Task: estimate the HSE06-D3//r2SCAN+rVV10 result for MoO2Cl2 adsorbed on F-terminated Si(111), with one F on each top Si atom (adsorbed as the whole molecule, 0.87 per square nanometre) (remark: not checked against measurements; an idealized termination).
Answer: adsorption energy (negative if bound) -0.50 eV

Q: What does r2SCAN+rVV10 give for ZnEt2 adsorbed on fluorinated MgO(111), with 13.1 bridging F per nm² (coverage 1.09 per nm², intact) (remark: not checked against measurements)?
A: The adsorption energy (negative if bound) is -0.42 eV.

Task: estimate the rev-vdW-DF2 result for SiCl4/NiSi(111) (Ni/Si termination, acac precoverage 1.9 × 10¹⁴ cm⁻²) (1.54 nm² cell, acac: acetylacetonate) (remark: this method missed its lab check on clean surfaces).
Answer: adsorption energy (negative if bound) -0.51 eV

Q: What does RPBE-D3//r2SCAN+rVV10 give for atomic N adsorbed on α-cristobalite SiO2(101) with 4.9 Cl per nm² (coverage 0.61 per nm²) (remark: not checked against measurements; at best metastable, as a reacted form is lower in r2SCAN+rVV10)?
A: The adsorption energy (negative if bound) is -0.08 eV and the adsorption energy (against half a free N2 molecule) is 4.98 eV.

Q: What does RPBE//rev-vdW-DF2 give for Hf/N-terminated HfN(100) with adsorbed CH2CHCHCH2 (remark: the same calculation in rev-vdW-DF2 missed its lab check)?
A: The adsorption energy (negative if bound) is -1.45 eV and the formation energy (against CH4(g) and H2(g)) is 3.62 eV.

Q: What does r2SCAN+rVV10 in VASP give for NH2 on fluorinated wurtzite ZnO(0001) (5.6 bridging F/nm²) (adsorbed as the whole molecule, 0.92 per square nanometre) (remark: not checked against measurements; the gap nearly closes, so it's sensitive to the cell and method; the slab has an unscreened polarization field)?
A: The adsorption energy (negative if bound) is -1.16 eV.

Task: estimate the r2SCAN+rVV10//rev-vdW-DF2 result for CoH(PF3)4 adsorbed on Si-terminated CoSi2(111) precovered with 16.1 Si per nm² (1.49 nm² cell) (remark: the same calculation in rev-vdW-DF2 missed its lab check on clean surfaces).
Answer: adsorption energy (negative if bound) -0.57 eV and change in adsorption energy from the clean surface (positive if weaker) 0.04 eV

Task: estimate the rev-vdW-DF2 result for Si2Cl6* on TaSi2(10-12) (Si-terminated) with 6.5 Br per nm² pre-adsorbed (A = 1.53 nm²) (remark: this method missed its lab check on clean surfaces).
Answer: adsorption energy (negative if bound) -0.45 eV and change in adsorption energy from the clean surface (positive if weaker) 0.08 eV